Crystal & Space group & Case & Functional & Remark & Magnetic moment per atom [μ_B/atom] \\
\hline
Zr$_2$Mn$_6$B & No. 225 & spins parallel & r2SCAN & - & 1.66 \\
Mg$_4$NiRhCo$_2$Sb$_4$ & No. 23 & - & PBEsol & - & 0.14 \\
K$_3$MnSi$_2$O$_7$ & No. 2 & - & r2SCAN & - & 0.31 \\
PdRu6Sn4 & P3m1 & at 9 GPa & PBEsol & - & 0.00 \\
Co8Al & I4/mmm & - & r2SCAN & - & 1.50 \\
paramelaconite (Cu$_4$O$_3$) & - & -2.4% biaxial strain in the (110) plane, other dimensions held & HISS & - & 0.29 \\
VW3S3Se5 & P3m1 & - & rev-vdW-DF2 & - & 0.07 \\
Mo$_3$VTe$_8$ & No. 25 & - & r2SCAN & - & 0.07 \\
IrCo3 & Pm-3m & - & LDA & - & 0.69 \\
CeSeF & No. 194 & - & PBEsol+SOC & - & 0.30 \\
Cs$_2$FeF$_5$ & No. 123 & - & HSE06 & - & 0.00 \\
CrPb & No. 198 & - & v2-sregTM & not the ground state & 1.75 \\